Crystal  Case  Functional  Remark  ¹¹⁵In C_Q [MHz]
amorphous InGaZnO4 (cooled at 270 K/ps)  In atom (bonded to 5 O; to 6 O without the defect; 2.54 Å from the defect) at an O vacancy (charge 0; the missing O was bonded to 2 In and 1 Ga; nearest metals Ga at 1.7 Å, In at 2.0 Å, In at 2.5 Å, Zn at 2.9 Å and In at 3.0 Å)  HSE06 on r²SCAN geometries  such values missed their lab check, which had only other elements; a learned potential made the glass  289